Simulation summary

At the r²SCAN's bands fitted to HSE06's (with spin-orbit coupling) level, Ag2CdSiTe4 [I-42m] (temperature: 300, bands: hse06, carriers: holes, doping: 19) shows an Eg used (HSE06+SOC) of 0.90 eV.

According to r2SCAN, BaAl4O7 [C2/c] (remark: without LO-TO splitting) has a maximum zone-center phonon frequency (no LO-TO splitting) of 979 cm-1.

According to r2SCAN, Gd2CuO4 [I4/mmm] has a calculated Eg (direct) of 0.94 eV.

At the HSE06 level, LiTiO(AsO4) [Pnma] shows an electronic contribution to the dielectric constant of 3.42, a lowest optical phonon frequency at Γ of 64 cm-1 and an ω_max(Γ) with LO–TO splitting of 1030 cm-1.

At the r²SCAN+U+rVV10 level, TlMn2Cl6 [P-31m] shows a four-phonon scattering fraction for heat-carrying modes at room temperature from the Boltzmann transport equation with r2SCAN+U of 16.0 % and a phonon mean free path at 50% cumulative lattice thermal conductivity at room temperature (BTE, r2SCAN+U) of 6.4 nm.

At the an optimally tuned hybrid (PBE-based, with a spin-orbit correction) level, TlIn5S8 [Cm] shows a calculated energy difference ΔEg between the smallest direct and fundamental band gaps using the optimally tuned (OT) hybrid of 0.07 eV.

At the r2SCAN level, Li8Cd3 [R-3m] shows a r2SCAN Fermi-surface spread of the superconducting gap Δk, including any spin-orbit correction of 30 %, a r2SCAN London penetration depth λL in the clean limit, including any SOC correction of 42 nm, a ξ_clean (r²SCAN, incl. spin-orbit coupling correction, if any) of 400 nm, a λ × mean-squared phonon energy from r2SCAN (SOC correction included, if any) of 241 meV² and an Allen-Dynes logarithmic average frequency ωln (r2SCAN, any SOC correction included) of 9.6 meV.

According to r2SCAN, LaSbO4 [P21/c] (no spin) has an atomic volume of 15.4 Å^3/atom.